Calculated properties

When vacant O site near the boundary between non-crystalline HfO$_{2}$ and non-crystalline InGa$_{3}$Zn$_{2}$O$_{8}$ (4.4 Å into the amorphous HfO2 from interface 1, at a site bonded to 3 Hf) is calculated with HSE (remark: one site in one model; one charge is only metastable; the defect moves or rebonds away from this site; a lower structure may be missing; this method missed its lab check), the (+2/+1) charge transition level above the a-InGa$_{3}$Zn$_{2}$O$_{8}$ VBM is 5.81 eV, the E$_{C}$ − E$_{t}$ (+2/+1, a-InGa$_{3}$Zn$_{2}$O$_{8}$) is -2.95 eV, the (+2/+1) charge transition level above the a-HfO$_{2}$ VBM is 5.28 eV, the E$_{C}$ − E$_{t}$ (+2/+1, a-HfO$_{2}$) is 0.28 eV, the (+2/0) charge transition level above the a-InGa$_{3}$Zn$_{2}$O$_{8}$ VBM is 5.15 eV and the E$_{C}$ − E$_{t}$ (+2/0, a-InGa$_{3}$Zn$_{2}$O$_{8}$) is -2.29 eV.

We ran HISS on vacant O site near the boundary between non-crystalline Al$_{2}$O$_{3}$ and non-crystalline InGa$_{3}$Zn$_{2}$O$_{8}$ (1.9 Å into the amorphous Al2O3 from interface 1, at a site bonded to 2 Al + 1 Ga) (remark: one site in one model; a metastable level in HSE06; the same calculation in HSE06 missed its lab check) and found that its (+1/0) charge transition level above the a-InGa$_{3}$Zn$_{2}$O$_{8}$ VBM is 3.65 eV.